Computed values

| Crystal | Space group | Case | Theory | Remark | Result |
|---|---|---|---|---|---|
| AgTiGe | - | (10-10)-cut slab, approximately 12 Å thick, indexed in the unit cell of the ordered structure | WC | - | workfunction 3.6 eV |
| GaAl2PAs2 | P3m1, No. 156 | - | LDA | doubtful: it includes the strain energy of another functional's geometry | heat of formation -0.4 eV atom⁻¹ |
| BaSrTiRuO6 | P4mm, No. 99 | - | PBE | - | volume 13 Å^3/atom |
| Al2PAs | R3m | (11-20) surface, 9.9 Å film | revPBE | - | E_vac − E_VBM 5.4 eV |
| (1 0 0) SnGeSi4 surface | Imm2, No. 44 | hydrogen-terminated film, 8.1 Å thick | PBE | - | computed Eg 0.9 eV |
| BaCaSn2O6 | Fm-3m, No. 225 | - | rigid-ion Morse (force field) | - | volume 14 Å^3/atom |
| MgZnO2 | R3m | - | r²SCAN+rVV10 | - | heat of formation -2.3 eV atom⁻¹ |
| Fe2Cu4PtNi | Amm2, No. 38 | - | r²SCAN | - | heat of formation 0.0 eV atom⁻¹ |